compound; space group; system; method; result
LaYAuPd; No. 216; on the lattice of LaYIrPd; hybrid DFT (HSE06); "density of states within about 0.2 eV of the Fermi energy 0.614 states/eV per atom; average band velocity magnitude at E_F 5.471 10⁵ m/s"
AgGaSi5; No. 123; on the lattice of AgGaAl5; DFT-PBEsol; density of states within about 0.2 eV of the Fermi energy 0.395 states/eV per atom
HfMn3P2; No. 107; on the lattice of HfTi3P2; AM05; "density of states within about 0.2 eV of the Fermi energy 0.578 states/eV per atom; spin polarization ratio near the Fermi energy 2.06 %; largest single-site spin moment (m_max) 3.333 μ_B"
Y2C; P63/mmc; -; DFT (r2SCAN); "density of states within about 0.2 eV of the Fermi energy 0.759 states/eV per atom; relative energy vs. the R-3m polymorph 33.95 meV/atom"